Calculated properties

When Hf6Rh5Ir in Immm is calculated with DFT-r2SCAN, the Re(ε) at 633 nm is -5.5 and the ε2 at 633 nm is 7.5.